{"compound": "NiPt3", "space_group": "I4/mmm", "method": "DFT-r2SCAN", "density [g/cm³]": 18.7}
{"compound": "Pt5NiAs", "space_group": "P4/mmm", "method": "DFT-r2SCAN", "density [g/cm³]": 16.9}
{"compound": "NiZrGeAs", "space_group": "P4/nmm", "method": "DFT-r2SCAN", "density [g/cm³]": 7.68}
{"compound": "WPuB4", "space_group": "Pbam", "method": "DFT-r2SCAN", "density [g/cm³]": 12.2}
{"compound": "IrSi64", "space_group": "P-43m", "method": "DFT-r2SCAN", "density [g/cm³]": 2.55}
{"compound": "TbMgCo4", "space_group": "F-43m", "method": "DFT-r2SCAN", "density [g/cm³]": 8.06}
{"compound": "TiRhPdIn", "space_group": "F-43m", "method": "DFT-r2SCAN", "remark": "elastically unstable", "density [g/cm³]": 9.66}
{"compound": "InCu2F6", "space_group": "C2/m", "method": "DFT-r2SCAN", "remark": "elastically unstable", "density [g/cm³]": 5.13}